First-principles data

[rev-vdW-DF2] sublimation 1/2 Li2(hmds)2(C4H10O)2(s) → LiC10H28NOSi2(g) (C4H10O has SMILES CCOCC), molecular crystal, SG P-4n2, 2 f.u./primitive cell (remark: this method missed its lab check on differences between like compounds; this functional's sublimation energies depend on the pseudopotentials): sublimation enthalpy at 298 K = 152.6 kJ/mol
[rev-vdW-DF2] solid Mo(C5H5)(allyl)(CO)2, molecular crystal, P21/c, Z = 8 per primitive cell, hypothetical packing taken from the Cr analogue, ordered model of a disordered structure (remark: this method missed its lab check on differences between like compounds; this functional's sublimation energies depend on the pseudopotentials): sublimation enthalpy at 298 K = 89.6 kJ/mol